Calculated properties

aqueous cleavage of the Si-Si bond of SiF-Si under the dimer of a nine-atom cage cut from Si(100) and capped with H (a cluster model of silicon) by F⁻, 3 added explicit waters, c(etchant) = 1 mol/L, along the associative path | ωB97M-V/C-PCM//B3LYP-D4 (remark: this method missed its lab check; in ωB97M-V/SMD it lies below a neighboring minimum, so is no barrier from that side) | ΔG of TS1 for Si-F bond formation at 25 °C with respect to the separate reactants 28.2 kJ mol⁻¹
NH₃ attack on a Ge(SiH₃)(OH)₂-SiH₃ cluster representing SiGe with Ge–Si bond rupture in aqueous medium, direct mechanism with no adduct intermediate, 3 additional explicit waters, etchant concentration 1 mol/L | PBE0-D3(BJ)/SMD//B3LYP-D4 (remark: this method missed its lab check; no saddle was found, so a constrained structure stands in for it) | Gibbs free energy of the first transition state (Ge-N bond formation and Ge-Si bond cleavage) relative to the separated reactants at 25 °C 136.2 kJ mol⁻¹